Calculated properties

DFT (PBE) gives K₅CoP₂ (potassium cobalt phosphide) (P6₃/mmc) a volume of 32.0 Å³/atom.